Simulation summary

crystal, symmetry, case, method, remark, result
low quartz (SiO₂), -, "Li–Mg defect pair (Liᵢ–Mg_Si), net spin 1 μB at charge +2 and 2 μB at charge +1, in a metastable form at charge +1", r2SCAN, it has rearranged away from the named sites; the same atoms are lower as another defect; one charge would lose its carrier to a band; this method missed its lab check, ε(2+/1+) − E_v -0.21 eV; E_c − ε(2+/1+) 6.82 eV
Mo(C6H6) adsorbed on Mo(321) precovered with 16.2 O per nm², -, 1.11 nm² cell, rev-vdW-DF2, this method missed its lab check on clean surfaces; an adsorbed state may be short-lived, formation energy referenced to solid Mo and gas-phase CH₄ and H₂ 5.02 eV
AlN, -, "Si–O defect pair (Si_Al–O_N), charge +1, spin 1/2, about Cs symmetry, nucleus: Al with 4 N at 1.88 to 1.91 Å, 2.99 Å from the atom with the most spin, mean of 2 alike", PBEsol on HSE06 geometries, this charge is never the stable one; the isotropic part lacks core polarization, ²⁷Al Fermi contact coupling A_iso 7.41 MHz; ²⁷Al dipolar hyperfine coupling b (A_∥ = a_iso + 2b) 1.21 MHz
beta-Ga₂O₃, -, "Be–Be defect pair (Be_Ga–Be_Ga), charge -1, spin 1/2, on the Ga site with 4 O at a mean 1.84 Å and the Ga site with 4 O at a mean 1.84 Å, about Cs symmetry, nucleus: Ga with 6 O at 1.94 to 2.06 Å, 3.22 Å from the atom with the most spin", HSE06, -, ⁶⁹Ga quadrupolar coupling constant C_Q 7.67 MHz; asymmetry parameter of the electric-field-gradient (EFG) tensor 0.19; Voronoi atomic spin population ρ -0.001 electrons
theta-Al₂O₃, #12, "Hfᵢ migration, path: the lowest for long-range travel along one line, charge +2", HSE06, depends on the cell's size; a rival form or path lies close; not checked against measurements, "pressure derivative of the migration barrier, dE_m/dP -6.7 Å³; rate of change of the diffusion barrier with equibiaxial tensile strain in the (001) plane -45 meV/%; change in migration barrier per unit tensile strain, uniaxial stress along [100] -105 meV/%"
monoclinic HfO2, P21/c, "Ca on Hf's site next to a vacancy of O, in its lowest form at each charge", DD-r2SCAN, its two charges lie on unlike sites or axes; not checked against measurements, "ε(0/1-) − E_v 4.72 eV; dε(0/-1)/dP, referenced to the VBM 7 meV/GPa; pressure coefficient of E_C − ε(0/-1) 1 meV/GPa"
β-Si3N4(0001) with 6.0 OH and 6.0 NH per nm², -, "Cl atom (bonded to Si; one of 5 alike) of intact adsorbed Si2Cl6, coverage 0.67 per nm²", r2SCAN ΔSCF on r2SCAN+rVV10 geometries, "not checked against measurements; the surface is metastable, as it has a lower form; partly dissociated, with a bond stretched by over 18%; a bond of the surface opens", Cl 2p3/2 binding energy shift relative to Cl bonded to Si in gas-phase Si₂Cl₆ -1.19 eV; initial-state contribution to the Cl 2p3/2 core-level shift relative to Cl bonded to Si in gas-phase Si₂Cl₆ -0.38 eV; screening contribution to the Cl 2p3/2 binding energy shift with respect to Cl bound to Si in gaseous Si₂Cl₆ -0.81 eV
perovskite-type SrHfO₃ incorporating 1 In on the Hf sublattice and 1 H in the interstices per 8 formula units, -, "lowest arrangement found, stress-free, space group P1, pseudocubic axes a ≤ b ≤ c", PBEsol on r2SCAN+rVV10 geometries, this method missed its lab check, aa component of the electronic dielectric tensor 4.38; clamped-ion permittivity along the b axis 4.38; ε_∞ (E ∥ c) 4.33
earliest transition state on the aqueous H₂O₂ oxidation path of the Si-Si bond of the silicon cluster Si(OH)₃-SiH(SiH₃)₂, -, "3 further explicit waters, etchant at 1 mol/L, multistep oxidation; at this point: Si-O forms and H transfer", ωB97M-V/SMD//B3LYP-D4, -, Wiberg bond index of the Si–Si bond to the leaving group 0.85; q_IAO(central Si) 1.54 e; IAO-derived partial atomic charge on the Si being displaced -0.09 e; Wiberg bond order of the Si–O bond being formed 0.36
wurtzite GaN with Li on 12.5% of the cation sites and Ti on 25% of the cation sites, -, "stress-free, one quasi-random Ga30Ti12Li6N48 cell, uniform polarization reversal through the layered hexagonal structure", r2SCAN, not checked against measurements, "energy barrier for polarization reversal 181.8 meV per formula unit; energy of the switched state referenced to the as-built state, dopants staying on the same sites -5.5 meV per formula unit; switched charge density along c divided by two (P_s) 122.2 μC/cm2"
GaAs, -, "H–S defect pair (Hᵢ–S_As), charge +1, spin 1/2, about C3v symmetry, nucleus: S with 1 H at 1.60 Å and 3 Ga at 2.45 Å, part of the defect and with the most spin", HSE06, this charge is never the stable one; the isotropic part lacks core polarization, ³³S A-tensor eigenvalue with the smallest absolute value 52.3 MHz; sulfur-33 hyperfine interaction principal value of second-largest magnitude 52.3 MHz; largest-magnitude principal value of the ³³S hyperfine tensor 151 MHz
zinc-blende InP, F-43m, "O on P's site next to O on P's site, charge +1, spin 1/2, about Cs symmetry, nucleus: P with 4 In at 2.56 to 2.63 Å, 4.46 Å from the atom with the most spin, mean of 2 alike", HSE06, this charge is never the stable one, Voronoi atomic spin population ρ 0.018 electrons; s-orbital spin population in the atom's PAW sphere 0.002 electrons; N_p↑ − N_p↓ in the atom's PAW sphere 0.007 electrons; atomic d spin population ρ_d (PAW sphere) 0.001 electrons
4H-SiC, P63mc, "Be on Si's site next to Mg on Si's site, 4H polytype, charge 0, spin 1, on the hexagonal site of Si and the hexagonal site of Si, about C1 symmetry", PBEsol on HSE06 geometries, may be spin-contaminated, N↑ − N↓ summed over all Be atoms 0.01 electrons; N↑ − N↓ summed over all C atoms 1.78 electrons; N↑ − N↓ summed over all Mg atoms 0.08 electrons; N↑ − N↓ summed over all Si atoms 0.13 electrons
surface reaction SiH₃N(CH₃)₂* → SiH₂N(CH₃)₂* + H* on silicon-terminated CoSi₂(111) precovered with 0.7 iPr-dad/nm², -, "1.49 nm² cell, iPr-dad: 1,4-diisopropyl-1,4-diazabutadiene", harmonic transition-state theory on optB88-vdW//rev-vdW-DF2, "the same calculation in rev-vdW-DF2 missed its lab check on clean surfaces' barriers; it may split as it lands; the saddle is mainly another motion than the bond's breaking; may be too fast, as any rise to the separated fragments isn't counted", log10 k_fwd (s⁻¹) at 200 °C 7.1; log10 k_fwd (s⁻¹) at 300 °C 8.1; log10 k_fwd (s⁻¹) at 400 °C 8.7
Al(C2H5)3I adsorbed on Al-terminated D023-ZrAl3(110), -, -, optB88-vdW//rev-vdW-DF2, the same calculation in rev-vdW-DF2 missed its lab check, "reaction energy to form it from solid aluminum and gaseous CH₄, HI and H₂ 1.22 eV"
"substitutional titanium (Ti_In) near the interface in an amorphous HfO₂-on-In₃GaZn₂O₈ stack, both layers amorphous", -, "0.9 Å into the amorphous In3GaZn2O8 from interface 2, at a site bonded to 6 O, Fermi level at the VBM of amorphous In3GaZn2O8, against hcp Ti and tetragonal In", r2SCAN, one site in one model; not checked against measurements, "formation energy, charge state +1 -5.41 eV"
O vacancy near the interface of SiO₂ on Si-strained Si₀.₇₅Ge₀.₂₅(110), -, "2.6 Å into the amorphous SiO2 from interface 2, at a site bonded to 2 Si", TASK, one site in one model; one charge is only metastable; its rebonding leaves an atom further out short of a bond; the same calculation in HSE06 missed its lab check, defect transition level (+2/0) above E_V of Si₀.₇₅Ge₀.₂₅ -0.94 eV
amorphous InGaO_x (In/Ga = 1/5), -, "O atom (bonded to 3 Ga; 3.09 Å from the defect) at interstitial H (charge -1; as a hydroxyl; nearest metals Ga at 2.3 Å, Ga at 2.5 Å, Ga at 2.6 Å, Ga at 2.7 Å and Ga at 2.9 Å)", LAK on r2SCAN geometries, "such values missed their lab check; a learned potential made the glass; metals trap two of the electrons, and in HSE06 such forms are almost never as stable as charge +1; includes a lasting rearrangement of the glass", ¹⁷O quadrupole coupling C_Q (eQV_zz/h) 4.40 MHz
hexagonal La2O3, P-3m1, "Hf on La's site next to Zr on La's site, charge +1, spin 1/2, about Cs symmetry, nucleus: Zr with 5 O at 2.05 to 2.16 Å, part of the defect and with the most spin", PBEsol on HSE06 geometries, this charge is never the stable one; the isotropic part lacks core polarization, ⁹¹Zr dipolar hyperfine term T (A∥ = a_iso + 2T) -6.78 MHz
"Si-H bond oxidation by H₂O₂ together with NH₃ in water, with the SiH₂(SiH₃)-H cluster representing silicon", -, "3 further explicit waters, etchant at 1 mol/L, its parts already together, multistep oxidation", ωB97M-V/SMD//B3LYP-D4, this method missed its lab check, "gas-phase electronic energy component of the Gibbs free energy of activation at 25 °C 67.9 kJ mol⁻¹; solvation part of ΔG_act (continuum model, T = 25 °C) -10.2 kJ mol⁻¹; ZPE part of the Gibbs barrier (25 °C) 4.7 kJ mol⁻¹; thermal correction to ΔH‡ at 25 °C (ZPE not included) -0.5 kJ mol⁻¹; entropic component of the activation free energy (−TΔS, 25 °C) 50.8 kJ mol⁻¹"
"detachment of C₂H₄ from surface-bound Ir(C₂H₄), with both C₂H₄ and Ir staying adsorbed, on Ir(100)", -, -, RPBE//rev-vdW-DF2, an earlier saddle may be higher, activation energy from the adsorbed reactant 1.00 eV
"Si(100)-(2×1), with one Cl on each dimer atom", -, "one impact of a neutral 25 eV F atom, incident along the normal, aimed at a point 0.1 Å from the highest Si atom, on a line that passes 0.75 Å from Cl 1.9 Å above the top and 0.10 Å from Si at the top, slab at 0 K, at the moment of the greatest force on the projectile", RPBE on r2SCAN geometries, "not checked against measurements; one trajectory, not a mean", E_pot relative to the resting slab plus the isolated projectile 9.72 eV
Si-O bond-breaking step in wet etching of low-k SiCOH (modeled by the Si(CH₃)(OH)₂-OSi(OH)₃ cluster) by aqueous H₂PO₄⁻, -, "3 further explicit waters, etchant at 1 mol/L, associative path", ωB97M-V/C-PCM//B3LYP-D4, this method missed its lab check, "Δ‡G at 25 °C (greatest increase from the reactants or any preceding local minimum) 90.6 kJ mol⁻¹; log₁₀(k_TST/s⁻¹) per bond (25 °C, [etchant] = 1 M) -3.1"
inward diffusion of F at the W(110) surface, -, "the most weakly bound atom of an adsorbed layer of 10.5 F atoms/nm² (6 per cell), with the others left on the surface, from its most stable site on the surface to that up to 2.15 Å deep", rev-vdW-DF2 + harmonic transition-state theory, not checked against measurements; the saddle leads to a state with another adatom moved, log₁₀(k/s⁻¹) at 200 °C -43.0; log₁₀(k/s⁻¹) at 300 °C -33.3; log₁₀(k/s⁻¹) at 400 °C -26.5